PBEsol gives the band of the Mg-O stretch of OH bonded to three Mg (2 modes per cell) at the reacting site after the step O-H* + MoO2Cl2 → O-MoO2Cl* + HCl on hydroxylated MgO(111), with 13.1 bridging OH per nm² (0.9 nm² cell) (remark: such values missed their lab check in r2SCAN+rVV10; the product may have lower forms; less sure, as it couples to atoms that were held) an intensity-weighted mean harmonic frequency of 466 cm-1.
LAK on r2SCAN geometries gives an O atom (bonded to 4 In; 3.91 Å from the defect) at interstitial H (charge -1; as a hydroxyl; nearest metals In at 2.6 Å, In at 2.7 Å, In at 2.8 Å, In at 2.8 Å and In at 3.1 Å) in In2O3 in the amorphous phase (remark: such values missed their lab check; a learned potential made the glass; it may ionize in a larger cell; metals trap two of the electrons, and in HSE06 such forms are almost never as stable as charge +1; includes a lasting rearrangement of the glass) a ¹⁷O NMR quadrupolar coupling parameter C_Q of -1.26 MHz.
PW6B95-D3(BJ)//ωB97X-D3(BJ) predicts that the product complex of the gas-phase ligand exchange AlCl3 + Zn(C2H5)2 → Al(C2H5)Cl2 + Zn(C2H5)Cl (singlet) (remark: not checked against measurements) has an enthalpy relative to the separated reactants at 298 K of -140.4 kJ/mol.
r2SCAN-D4//PBE0-D3(BJ) predicts that the gas-phase reaction Ag(NEt2) → Ag(NHEt) + C2H4 (remark: not checked against measurements; the program warned about an electronic state) has a one-step enthalpy of the transition state relative to the reactants at 298 K of 189.0 kJ/mol.
transition-state theory on rev-vdW-DF2//r2SCAN+rVV10 gives MoO2Cl2 adsorbed on bare Pt(111) (1.07 nm² cell) (remark: this method missed its lab check on desorption; its electronic state is in doubt; the adsorbed molecule has a nearly broken bond) an Arrhenius activation energy of molecular desorption at 250 °C of 1.09 eV, a log10 k_des (k_des in s⁻¹) for desorption of the intact molecule at 150 °C of 4.6, a log10 k_des (k_des in s⁻¹) for desorption of the intact molecule at 250 °C of 7.1, a log10 k_des (k_des in s⁻¹) for desorption of the intact molecule at 350 °C of 8.8 and a log10 k_des (k_des in s⁻¹) for desorption of the intact molecule at 450 °C of 9.9.
r2SCAN+rVV10 gives the reaction MoO2Cl2 → MoOCl2* + O* at a full inhibitor layer of acetylacetone (enol) (bound by Hacac → C5H7O2* + ½ H2; 2.5 per nm²) on bare ruthenium(0001) (1.57 nm² cell) (remark: the inhibitors move aside, over an unknown barrier) a Bader charge on the reacting Ru atom in the transition state of 0.16 e, a Bader charge on the reacting Mo atom in the transition state of 1.66 e and a Bader charge on the reacting O atom in the transition state of -0.93 e.
LAK predicts that anti-Th3P4-type La4Sb3 (r2SCAN structure) (remark: without dispersion, so weakly bound layers or chains may lie too far apart) has an average Fermi velocity of 2.34 ×10⁵ m/s.
B2GP-PLYP-D3(BJ)//ωB97X-D3(BJ) gives the gas-phase dissociative ionization e⁻ + BCl(OtBu) → B(OtBu) + Cl⁺ + 2 e⁻ (remark: not checked against measurements) a reaction threshold energy from thermochemistry at 0 K of 16.02 eV.
scalar-relativistic r2SCAN predicts that the Zn–Hf pair (neutral atoms, isolated) (lowest electronic state found, relative to the separate atoms) (remark: not checked against measurements; lacks spin-orbit coupling, which matters here) has an interaction energy at a separation of 1 Å of 155.5 eV, an interaction energy at a separation of 1.1 Å of 97.90 eV, an interaction energy at a separation of 1.2 Å of 62.33 eV, an interaction energy at a separation of 1.3 Å of 40.23 eV, an interaction energy at a separation of 1.4 Å of 26.37 eV and an interaction energy at a separation of 1.5 Å of 17.53 eV.
r2SCAN+rVV10 gives tetragonal (P42/nmc) HfO2 with Zr on 25% of the cation sites (stress-free, one quasi-random Hf24Zr8O64 cell) (remark: not checked against measurements) an average high-frequency dielectric constant ε∞ of 4.85.
rev-vdW-DF2//r2SCAN+rVV10 gives the ligand transfer F* + BCl3 → Cl* + BFCl2, which hands Cl to a top La atom (originally bonded to 9 F) on (0001) surface of LaF3 (1.33 nm² cell) (remark: not checked against measurements) an adsorption energy before reaction (negative if bound) of -1.07 eV, a reaction energy from the separated reactants to the separated products of -0.66 eV, an energy of the adsorbed products relative to the separated reactants, before desorption of -1.01 eV and a ΔE_des of the gaseous product of 0.35 eV.
rev-vdW-DF2 predicts that Ti(C2H5)Br3* → TiBr3* + C2H5* on Al-terminated Al3Ti(110) has a Ti-C bond length in the transition state (breaking bond) of 3.78 Å, an imaginary frequency of the transition state (magnitude, rigid slab) of 61 cm-1, a q_Bader(ads) at the TS of -1.74 e and a ΔZPE‡ (forward) of -0.05 eV.
transition-state theory on r2SCAN+rVV10 with PBEsol's prefactor gives a single Co adatom on one layer of pseudomorphic Ti on Ta(110) (remark: not checked against measurements; functionals disagree on its spin; the added element's arrangement is assumed; the prefactor is assumed, and may be tenfold off) a Γex per path for adatom exchange with a surface atom at 25 °C of 1.9e-06 s⁻¹, a Γex per path for adatom exchange with a surface atom at 100 °C of 0.0079 s⁻¹, a Γex per path for adatom exchange with a surface atom at 250 °C of 100 s⁻¹ and a Γex per path for adatom exchange with a surface atom at 400 °C of 19000 s⁻¹.
r2SCAN + Landauer transport gives the fcc Cu(111) / 2 atomic planes of hcp Ti(0001) / fcc Cu(111) junction (listed from the bottom up, matched at 4:3:4 surface cells, strained by up to 0.4%, each crystal's close-packed rows turned from the last one's by 30° then 30°, the two leads twinned) (remark: this method missed its lab check on sharp joins of pure metals; an idealized interface; a lower structure may exist) an area-normalized resistance of 3.03 fΩ m², a mean electron reflectivity of 77.2 % and a Landauer G/A of 0.2550 ×10¹⁵ S/m².
HSE06 predicts that Ru at an interstitial site (Ru_i) in diamond cubic Si (space group No. 227) (charge -1, spin 1/2, about D2d symmetry, nucleus: Si with 4 Si at 2.31 to 2.38 Å and 1 Ru at 2.44 Å, 2.44 Å from the atom with the most spin, mean of 4 alike) (remark: the isotropic part lacks core polarization) has an isotropic HFCC of ²⁹Si of -8.11 MHz and a ²⁹Si anisotropic hyperfine parameter b (with A∥ = a + 2b) of -8.38 MHz.
ωB97M-V/SMD//B3LYP-D4 with no outer waters and a literature proton hydration energy predicts that the aqueous equilibrium C6H6O7²⁻ ⇌ C6H5O7³⁻ + H⁺ (ligand, in any protonation state: citrate) (remark: this method missed its lab check; the method's mean absolute error on like measurements is 3.0 log units) has a pK_a at 25 °C of 10.8 and a ΔrG° at 25 °C of 61.8 kJ/mol.
RPBE//rev-vdW-DF2 gives the decomposition of surface-bound CCCC to 2 surface-bound C2 fragments on aluminum/nickel-terminated NiAl(110) (remark: not checked against measurements) a ΔEr (each adsorbed species calculated separately) of -0.49 eV.
r²SCAN predicts that Zn at an interstitial site (Zn_i) in hexagonal La2O3 has a Bader charge of the Zn atom in charge state +2 of 1.19 e, a Bader charge of the Zn atom in charge state 0 of 0.21 e, a Bader charge of the Zn atom in charge state -3 of -0.85 e and a Bader charge of the Zn atom in charge state -4 of -1.17 e.
r²SCAN predicts that an O atom (neighbours Ga at 1.84 Å (which has 3 O), In at 2.17 Å (6 O), Zn at 2.19 Å (5 O), In at 2.34 Å (6 O); 3.02 Å from the defect) at an O vacancy (charge +1; the missing O was bonded to 2 Ga and 1 Zn; nearest metals Ga at 1.7 Å, Zn at 2.0 Å, Ga at 2.3 Å, Zn at 3.0 Å and In at 3.1 Å) in amorphous indium gallium zinc oxide with an atomic ratio of In:Ga:Zn = 2:1:2 (remark: not checked against measurements; a learned potential made the glass; it may ionize in a larger cell; this form is never the stable one in HSE06) has a ¹⁷O Fermi contact term of -50.7 MHz, a ¹⁷O hyperfine principal value (smallest in magnitude) of -40.1 MHz, a principal value of A(¹⁷O) with the second-largest magnitude of -40.2 MHz and a largest-magnitude principal component of the oxygen-17 hyperfine interaction of -71.9 MHz.
RPBE//r2SCAN+rVV10 gives the reaction Hf(acnac)2* + Hacnac(g) → Hf(acnac)3* + H* (on O) (acnac = 4-iminopent-2-en-2-olate) at a top Hf atom (originally bonded to 6 O) on clean (-111)-oriented slab of monoclinic HfO2 (1.31 nm² cell) (remark: not checked against measurements; a state may be metastable; crowded by its periodic images; the last uptake includes an O atom's return to its site) a reaction energy of the ligand uptake step of 1.16 eV.
transition-state theory on rev-vdW-DF2//r2SCAN+rVV10 predicts that the reaction C6H9* + H2 → hexyne + H* at a full inhibitor layer of 3-hexyne (bound by hexyne → C6H9* + ½ H2; 3.4 per nm²) on bare tungsten(110) (1.48 nm² cell, gas at 10 Pa) (remark: r2SCAN+rVV10 missed its lab check on layers' densities and losses) has an Arrhenius activation energy for desorption of the gaseous product at 250 °C of 3.69 eV and a log10 k_des (k_des in s⁻¹) for the gaseous product at 250 °C of -14.9.
HSE06 on r2SCAN geometries predicts that an O atom (bonded to 2 In and 1 Zn at 1.99 to 2.15 Å) in amorphous In-Zn-O with In:Zn = 2:1 (defect-free, quenched sample 1) (remark: such values missed their lab check; a learned potential made the glass) has a ¹⁷O NMR quadrupolar coupling parameter C_Q of 5.58 MHz.
ωB97M-V//r2SCAN+rVV10 gives the reaction Sn* + 4 F* + 2 Al(CH3)3(g) → Sn vacancy + SnF2(CH3)2(g) + 2 AlF(CH3)2(g) at a top Sn atom (originally bonded to 5 O and 1 F) on surface-fluorinated rutile-type SnO2(110) with an areal F density of 9.3 nm⁻² (1.29 nm² cell) (remark: r2SCAN+rVV10 missed its lab check on which materials etch; sensitive to the slab's thickness) an energy of the overall reaction per atom removed of 2.63 eV.
scalar-relativistic r2SCAN predicts that an isolated pair of neutral Fe and Rh atoms (lowest electronic state found, classical scattering by the repulsive part of the potential, Rh striking Fe at rest, by laboratory energy) (remark: not checked against measurements) has a nuclear stopping cross section at 284 eV of 477 eV Å², a nuclear stopping cross section at 853 eV of 929 eV Å², a nuclear stopping cross section at 2843 eV of 1770 eV Å² and a nuclear stopping cross section at 8528 eV of 2870 eV Å².
r2SCAN+rVV10 predicts that the reaction Ru(EtCp)2 → C14H17Ru* + H* (by C-H scission, on the surface's metal atoms; Ru(EtCp)2 = bis(ethylcyclopentadienyl)ruthenium) at a full inhibitor layer of 3-hexyne (bound by hexyne → C6H9* + ½ H2; 2.8 per nm²), less one molecule per cell, on TiN(100) (clean surface) (1.78 nm² cell) (remark: its electronic state is in doubt) has a Bader charge on the reacting Ti atom in the transition state of 1.85 e, a Bader charge on the reacting C atom in the transition state of -0.34 e and a Bader charge on the reacting H atom in the transition state of -0.20 e.
r2SCAN+rVV10 predicts that the reaction SiHCl3(g) + H* → SiHCl2* + HCl(g) (exchange with a surface group; the two bonds swap partners) at a surface Ge atom next to Ge on Si(001) surface with a 2×1 surface unit cell and H termination (2.36 nm² cell) (remark: not checked against measurements) has an activation barrier from the adsorbed state of 1.80 eV, an ETS relative to separated reactants of 1.51 eV, a reverse barrier from the adsorbed products of 1.19 eV and a max(Ej − Ei) over all states i and later states j of the reaction path, including the desorbed state of 1.80 eV.
PBE0-D3(BJ)//ωB97X-D3(BJ) predicts that the gas-phase dissociative ionization e⁻ + BMe2(NMe3) → BMe2⁺ + NMe3 + 2 e⁻ (remark: not checked against measurements) has a reaction threshold energy from thermochemistry at 0 K of 7.12 eV.
HSE06 ΔSCF on r2SCAN+rVV10 geometries predicts that a B atom (bonded to 3 Br, and to O of the surface) of intact adsorbed BBr3 on low-cristobalite SiO2 (101) facet terminated by single silanols at 4.9/nm² (coverage 0.61 per nm²) (remark: its lab check passed, but had no case like this) has a B 1s core ionization energy (relative to the vacuum level of the surface with no adsorbate, calibrated using one experimental peak) of 198.39 eV.
r²SCAN predicts that a Ga atom (bonded to 4 O at 1.84 to 1.91 Å) in amorphous indium gallium zinc oxide with an atomic ratio of In:Ga:Zn = 3:1:2 (defect-free, quenched sample 2) (remark: such values missed their lab check; a learned potential made the glass) has a ⁷¹Ga NMR quadrupolar coupling parameter C_Q of 28.4 MHz and a quadrupole asymmetry parameter η of 0.57.
harmonic transition-state theory on RPBE//rev-vdW-DF2 gives *CH3O → *HCHO + *H on RuAl(100) (Al-terminated) (remark: a structure isn't fully relaxed) a decadic logarithm of the forward rate coefficient in s⁻¹ at 200 °C of -0.2, a decadic logarithm of the forward rate coefficient in s⁻¹ at 300 °C of 2.1, a decadic logarithm of the forward rate coefficient in s⁻¹ at 400 °C of 3.8 and a log10 of the reverse rate constant in s⁻¹ at 300 °C, per site at unit coverages of 5.9.
r2SCAN+rVV10//rev-vdW-DF2 gives the bond scission of adsorbed W(CH2)(CH3)5 that gives W(CH3)5* and CH2* on Si-terminated WSi2(112) with the tetragonal crystal structure (remark: this method puts whole depositions too far uphill; the surface itself rearranges) a ΔEr (each adsorbed species calculated separately) of -0.62 eV.
r2SCAN+rVV10//rev-vdW-DF2 predicts that CH2NH2* → CH2NH* + H* on the Si-terminated tetragonal MoSi2(112) surface (remark: the same calculation in rev-vdW-DF2 missed its lab check; the surface itself rearranges) has an activation energy from the adsorbed reactant of 1.05 eV.